DFT results

Within optB88-vdW//rev-vdW-DF2, Al-terminated Al3Ti(110) with an adlayer of N atoms (1.4 nm² cell) (remark: not checked against measurements; the surface itself rearranges; lies above a mixture of thinner and denser layers in rev-vdW-DF2) is found to have a mean formation energy per adsorbate (6.4 per nm², against N2(g)) of -1.54 eV and a mean formation energy per adsorbate (8.6 per nm², against N2(g)) of -1.65 eV.
Within r²SCAN+rVV10, an isolated slab with 2 metal-atom layers built from bulk P21/c ZrO2 in the (111) orientation (with 4 × (O replaced by 2 F) on each face per 49 Å² cell) (remark: not checked against measurements) is found to have a mean bond length of F bound to 1 cation (at the surface) of 1.92 Å, a mean Bader charge of F bound to 1 cation (at the surface) of -0.67 e, a mean bond length of F bound to 2 cations (at the surface) of 2.10 Å, a mean Bader charge of F bound to 2 cations (at the surface) of -0.74 e, a mean bond length of F bound to 3 cations (at the surface) of 2.21 Å and a mean Bader charge of F bound to 3 cations (at the surface) of -0.78 e.
Within rev-vdW-DF2, splitting of CH2CCC* into co-products CH2C* and C2* on the (10-15) face of ruthenium is found to have a C-C distance in the transition state (breaking bond) of 1.89 Å, a magnitude of the transition state's imaginary frequency (rigid slab) of 576 cm-1, a net Bader charge on the adsorbate in the transition state of -1.37 e and a zero-point correction to the forward barrier of -0.13 eV.
Within transition-state theory on optB88-vdW//r²SCAN+rVV10, tetrakis(dimethylamido)hafnium adsorbed on a full inhibitor layer of 1,2-ethanedithiol (bound by ethanedithiol → C2H4* + 2 S* + H2; 2.0 per nm²), less one molecule per cell, on bare tungsten(110) (1.48 nm² cell) (remark: not checked against measurements; with estimated vibrations) is found to have a Arrhenius activation energy of molecular desorption (250 °C) of 1.52 eV, a log10 of the rate constant of molecular desorption in s⁻¹ (150 °C) of 5.5, a log10 of the rate constant of molecular desorption in s⁻¹ (250 °C) of 9.0 and a log10 of the rate constant of molecular desorption in s⁻¹ (350 °C) of 11.3.
An In atom (bonded to 5 O; to 6 O without the defect; 2.18 Å from the defect) at an O vacancy (charge +2; the missing O was bonded to 1 In and 2 Ga; nearest metals In at 2.2 Å, Ga at 2.2 Å, Ga at 2.3 Å, In at 3.4 Å and Zn at 3.4 Å) in a-InGaZnO (In:Ga:Zn = 2:3:1) was studied in HSE06 on r²SCAN geometries (remark: such values missed their lab check, which had only other elements; a learned potential made the glass), where its quadrupole coupling C_Q of ¹¹⁵In equals -200 MHz.
Within HSE, In on Mo's site in free-standing monolayer 2H-MoSe2 (remark: a charge is only barely stable) is found to have a most stable charge with Fermi level in mid gap of 0.00 e, a highest stable charge of 1 e and a lowest stable charge of -2 e.
Sb migration by the interstitial mechanism in hexagonal La2O3 (P-3m1) (path: the lowest for long-range travel within one plane, charge -1) was studied in r²SCAN (remark: not checked against measurements), where its migration barrier at a hydrostatic volume change of -1.5% equals 0.192 eV, its migration barrier at -2% biaxial strain in the (001) plane equals 0.053 eV, its migration barrier at +2% biaxial strain in the (001) plane equals 0.133 eV, its migration barrier at -1% strain under uniaxial stress along [100] in the most favourable orientation equals 0.281 eV and its migration barrier at +1% strain under uniaxial stress along [100] in the most favourable orientation equals 0.188 eV.
Within HSE, regular network Al-O bond near the interface of a-In3GaZn2O8 with an a-Al2O3 overlayer (0.0 Å into the amorphous Al2O3 from interface 1, total charge 0, reaction: among the atoms of Al-O + HF, a step that breaks Zn-O, Zn-O, O-H, O-Al and Al-O and forms Ga-O, Zn-O, Zn-O, Zn-O, O-H and Al-O) (remark: one path at one site in one model; may include a change elsewhere in the stack; not checked against measurements) is found to have a reaction energy (final less initial state) of -0.21 eV.
Within r²SCAN+rVV10, HBr on a fluorinated rutile TiO2(110) slab with 5.2 terminal and 5.2 bridging F per square nanometre (coverage 0.87 per nm², intact) (remark: the surface is metastable, as it has a lower form) is found to have a shortest hydrogen bond (Br-H···F, from the adsorbate's H to the acceptor) of 2.19 Å and a largest change in Br-H bond length on adsorption of 0.004 Å.
Within PBE0-D3(BJ)/SMD//B3LYP-D4, OH⁻-induced splitting of the B–O bond in the borosilicate glass model B(OH)F-OSi(OH)3 under aqueous conditions (3 further explicit waters, etchant at 1 mol/L, associative path) (remark: this method missed its lab check) is found to have a Gibbs energy barrier at 25 °C (largest rise from the reactants or any minimum reached first) of 64.9 kJ/mol and a log10 of the Eyring rate per bond in s⁻¹ (25 °C, 1 mol/L of etchant) of 1.4.
Within transition-state theory on r²SCAN+rVV10, the reaction O-H* + Hf(OtBu)4 → O-Hf(OtBu)3* + tBuOH (Hf(OtBu)4 = tetrakis(tert-butoxo)hafnium) at a full inhibitor layer of aniline (bound by aniline + OH* → C6H6N* + H2O; 4.2 per nm²) on OH-terminated amorphous HfO2 (6.7 OH nm⁻²) (1.19 nm² cell, gas at 10 Pa) (remark: not checked against measurements; a surface atom is drawn up, over an unknown barrier; an unconfirmed saddle; crowded by its periodic images; one patch of a glass that a learned potential made; with estimated vibrations) is found to have a Arrhenius activation energy of the reaction from the adsorbed state (250 °C) of 2.31 eV, a log10 of the prefactor of the reaction from the adsorbed state in s⁻¹ (250 °C) of 8.8 and a log10 of the rate constant of the reaction from the adsorbed state in s⁻¹ (250 °C) of -13.5.
A C atom (in C9H24HfN3; bonded to 3 H and C; one of 3 alike) of the adsorbed product of the step O-H* + Hf(NEtMe)4 → O-Hf(NEtMe)3* + HNEtMe on In2O3(111) (bixbyite, hydroxylated, bridging OH: 3.4 nm⁻²) (coverage 0.56 per nm²) was studied in HSE06 ΔSCF on r²SCAN+rVV10 geometries (remark: its lab check passed, but had no case like this; the product may have lower forms), where its core-level C 1s binding energy (from the vacuum level of the adsorbate-free surface, calibrated to one measured line) equals 288.68 eV.
Within r²SCAN, an excess oxygen atom in a-W4N (in one cell, at the highest saddle of the easiest endless path, with nearby atoms W 2.00, W 2.00, W 2.10, W 2.11 Å away, without zero-point energy) (remark: not checked against measurements; for H in metallic glasses such barriers are mostly above the measured ones; a learned potential made the glass) is found to have an activation energy of permeation (per atom, from triplet O2 gas) of -0.84 eV.
One triplet O2 molecule in SiO2 (amorphous, ordinary density, from bond switching) (at one cell's bottleneck, in a ring of 7 Si and 7 O atoms, centred 2.46 Å from the nearest atom of the undisturbed glass, closest contact O to O 2.52 Å) was studied in r²SCAN+rVV10 (remark: the glass is a bond-switching model; the search can miss sites where the gas takes an electron or reacts), where its length of the hop over the barrier equals 4.7 Å, its largest net move of an atom of the glass in the hop over the barrier equals 0.2 Å, its barrier of that single hop from its shallower side (at coarser settings) equals 0.32 eV and its barrier of that single hop from its deeper side (at coarser settings) equals 0.32 eV.
Within r²SCAN+rVV10, layered hexagonal Al0.67Sc0.33N doped with 2.08 cat% In, held flat (stress-free, one quasi-random Al31Sc16InN48 cell) is found to have an effective coordination number of Al of 4.6, a mean bond length of Al of 1.978 Å, an effective coordination number of Sc of 4.8, a mean bond length of Sc of 2.111 Å, an effective coordination number of In of 4.7 and a mean bond length of In of 2.167 Å.
Within CCSD(T)//ωB97X-D3(BJ), the gas-phase EI fragmentation pathway C2F3 + e⁻ → CF2C + F⁺ + 2e⁻ (parent molecule: trifluorovinyl radical) (remark: not checked against measurements) is found to have a thermochemical threshold energy at 0 K of 21.70 eV.
A Ga atom (bonded to 4 O; to 5 O without the defect; 2.49 Å from the defect) at an O vacancy (charge 0; the missing O was bonded to 1 In and 2 Ga; nearest metals In at 1.7 Å, Ga at 1.8 Å, Ga at 2.5 Å, Ga at 3.3 Å and In at 3.4 Å) in a-In-Ga-O (cation ratio In:Ga = 2:1) was studied in r²SCAN (remark: not checked against measurements; a learned potential made the glass; includes a lasting rearrangement of the glass; with the core hole its sign may differ), where its initial-state Ga 1s binding-energy shift (relative to its element's mean in the defect-free film) equals 0.24 eV and its initial-state Ga 1s binding-energy shift (relative to the same atom without the defect) equals 0.25 eV.
Within HSE, Ag on Si's site next to interstitial H in diamond cubic Si (Fd-3m) (charge -1, spin 1/2, about Cs symmetry, nucleus: Ag with 1 H at 1.76 Å and 4 Si at 2.36 to 2.79 Å, part of the defect, 2.45 Å from the atom with the most spin) (remark: transition-metal guests' couplings missed their lab check; not fully relaxed; the orbital term is left out, and may be large) is found to have an axial ¹⁰⁷Ag hyperfine coupling b (A∥ = a + 2b) of -17.3 MHz.
interstitial oxygen in amorphous indium gallium zinc oxide (In:Ga:Zn = 4:1:1) (at a site where it rests at charge 0 as a peroxide ion, with O bonded to Ga at 1.89 Å, In at 2.26 Å, and O bonded to Zn at 1.98 Å, In at 2.21 Å, Ga at 2.21 Å) was studied in HISS (remark: a learned potential made the glass; not checked against measurements, and a related check on crystals missed; a single hole may be bound too weakly; one site in one model; includes a lasting rearrangement of the glass), where its transition level below conduction band (0/-1) equals 1.70 eV, its transition level below conduction band (-1/-2) equals 1.47 eV, its transition level above valence band (0/-1) equals 1.56 eV and its transition level above valence band (-1/-2) equals 1.79 eV.
Within r²SCAN+rVV10, the reaction BH2* → BH* + H* (decomposition of an adsorbed fragment; the group's H moves to a surface Si atom that is three or more bonds from its site, and its B atom bonds to a surface Si atom that is two bonds from its site) at the two atoms of one dimer (Si-BH2 and Si-H) on Si(001)-2×1 surface with a single subsurface Ge atom beneath the reactive site, otherwise clean (2.36 nm² cell) (remark: the path was followed in a higher electronic state; the surface rearranged as it relaxed) is found to have a length of the new H-Si bond in the product of 1.49 Å and a length of the new B-Si bond in the product of 2.00 Å.
Within ωB97M-V//PBE0-D3(BJ), the gas-phase reaction Ti(NEtMe)4 + HF → TiF(NEtMe)3 + HNEtMe (remark: not checked against measurements) is found to have a reaction enthalpy at 298 K of -117.6 kJ/mol, a Gibbs energy of reaction at 298 K and 1 bar of -126 kJ/mol, a Gibbs energy of reaction at 500 K and 1 bar of -133 kJ/mol and a Gibbs energy of reaction at 700 K and 1 bar of -140 kJ/mol.
Ta at the coincidence interface of Cu(111) with β-Si3N4(0001) (most stable site, one solute atom per 0.50 nm², matched at 9:1 surface cells, rotated by 0°, Si3N4 strained by -0.3% and -0.3%) was studied in r²SCAN (remark: an idealized interface, with no sites tried inside the Si3N4), where its shortest Ta-N distance from the solute equals 1.99 Å, its shortest Ta-Cu distance from the solute equals 2.51 Å, its shortest Ta-Si distance from the solute equals 2.63 Å, its Bader charge of the Ta solute equals 1.39 e, its Hirshfeld magnetic moment of the Ta solute equals 0.00 μB and its Voronoi volume of the Ta solute equals 13.0 Å³.
the gas-phase reaction TiCl3(hmds) → TiCl3 + hmds (hmds: bis(trimethylsilyl)amido) was studied in r²SCAN-D4//PBE0-D3(BJ) (remark: not checked against measurements), where its bond dissociation enthalpy at 298 K equals 366.9 kJ/mol.
Within r²SCAN+rVV10//rev-vdW-DF2, the rhodium (211) surface with adsorbed SiH3 (1.07 nm² cell) (remark: the slab's lower magnetic state isn't used) is found to have a mean formation energy per adsorbate (2.8 per nm², against SiH4(g) and H2(g)) of -3.28 eV.